Formula & Case & Functional & Remark & Result \\
\hline
the second transition state in the aqueous cleavage of the In-N bond of [In(OH)3-NH2]⁻ (a cluster model of InN in an alkali) by F⁻ & 3 further explicit waters, etchant at 1 mol/L, a path on which the metal first binds the new group; at this point: In-N breaks & ωB97M-V/SMD//B3LYP-D4 & continuum solvation is poor at so high a charge & Wiberg bond index (WBI) for the In-N bond to the departing group 0.13; IAO charge on the central In atom 1.50 e; partial charge on the leaving nitrogen from intrinsic atomic orbital analysis -0.84 e \\
CH3CH2CH2CH adsorbed on Ir(211) & - & rev-vdW-DF2 & this method missed its lab check & ΔE_form (ref. CH₄(g) and H₂(g)) 1.61 eV \\
SiO2 on Si(001) under 1.5% biaxial tension & Si atom (bonded to 4 Si at 2.35 to 2.37 Å; 2.6 Å from the defect's centre; 8.7 Å into the Si from the interface) at interstitial H (charge -1; 8.8 Å into the Si from the interface) in a stack & r2SCAN ΔSCF on HSE06 geometries & atoms' shifts narrowly missed their lab check; one small model of the interface; the frozen core made Si's shifts 12% too large in test molecules & Si 2p BE shift (zero at the mean line inside defect-free Si) -0.61 eV \\
I-atom loss on electron ionization of gaseous CrO₂I₂ (products: CrO₂I⁺ + I + 2 e⁻) & - & ωB97M-V//ωB97X-D3(BJ) & not checked against measurements; unsure, as CCSD(T) disagrees; the double hybrid and the other functionals disagree; includes a large, rough spin-orbit shift; a ground state's spin is unsure; spin-contaminated & thermodynamic threshold energy at 0 K 11.35 eV \\
the reaction Ti(C2H5)F3* + H* → TiF3* + C2H6* on Al-terminated γ-TiAl(110) & - & RPBE//rev-vdW-DF2 & this method puts whole depositions too far uphill; may include the slab's own magnetism & reaction energy at infinite separation of the adsorbed species 0.00 eV \\
AlCl₃ on Si(100)(2×1) with a single OH and a single H on each dimer, the OH groups aligned on one side of the row & coverage 0.85 per nm², intact & ωB97M-V//r2SCAN+rVV10 & not checked against measurements & adsorption energy per half Al₂Cl₆ molecule consumed, free Al₂Cl₆ as reference -1.38 eV \\
substitutional Cu on the Al sublattice at the Σ9 (221)/[11̄0] STGB in CsCl-type RuAl & one solute atom per 0.80 nm² & r²SCAN & not checked against measurements & Rice-Wang strengthening energy per solute atom (positive = strengthening, negative = embrittling), solute left at its as-cleaved site -0.10 eV; Δ(2γ_int), solute left at its as-cleaved site -0.02 J m⁻²; segregation energy at the free surface without solute redistribution after cleavage, zero at a substitutional site in bulk RuAl (negative = segregates) -0.46 eV \\
an O vacancy in amorphous In-Ga oxide (In:Ga = 3:1) & 180-atom sample no. 3 & r2SCAN + transition-state theory & a learned potential made the glass; not checked against measurements & log10 D (cm²/s) at 100 °C, q = +2 -18.7; log10 D (cm²/s) at 200 °C, q = +2 -14.9; log10 D (cm²/s) at 300 °C, q = +2 -12.5; log10 D (cm²/s) at 400 °C, q = +2 -10.8 \\